Calculated properties

compound	case	functional	remark	net growth per cycle of cobalt at a deposition temperature of 400 °C [atoms/nm²]	net growth per cycle of silicon at a deposition temperature of 400 °C [atoms/nm²]
Co(iPr-amd)2/purge/SiH$_2$I$_2$/purge thermal ALD process for CoSi$_2$ on CoSi$_2$(111) (Si termination)	doses: 10 Pa for 2 s then 100 Pa for 10 s, with 5 s purges, iPr-amd: N,N'-diisopropylacetamidinate	a mean-field microkinetic model on rev-vdW-DF2 (worse than guessing on published processes)	this model missed its lab check; growth from the precursor alone may be false; the precursor already loosens a ligand as it lands; the model has no sink for the precursor's carbon, so any that stays limits growth; saturation is unsure, as dense layers rebuild the surface; unlimited, CVD-like growth from an endless supply of gas, with solid C favoured; not yet steady	2.2	4.3